1. Ti8O15 (C2/m), (001) surface: DFT-r2SCAN ionization energy 5.1 eV